Computed values

DFT-PBEsol predicts that a neutral Hf vacancy in orthorhombic HfZrTi$_2$N$_4$ (#47) (pure-element reservoirs, 32-atom supercell) has an E$_f$ of 4.1 eV.
r2SCAN+D3(BJ) gives a neutral Se vacancy (site 3 of 3) in monoclinic Cu$_2$GeSe$_3$ (#9) (pure-element reservoirs, 36-atom supercell) (remark: doubtful: it includes the strain energy of another functional's geometry) an E$_f$ of 1.9 eV.
PBE+D3(BJ) predicts that a neutral Se vacancy (next to 2 Bi and 4 Sb) in triclinic Bi$_2$Sb$_2$Se$_3$Te$_3$ (#1) (pure-element reservoirs, 30-atom supercell) has an E$_f$ of 1.9 eV.
revPBE predicts that a neutral Sn vacancy in δ-AuSn (#194) (32-atom supercell, Au-rich conditions) has an E$_f$ of 1.2 eV.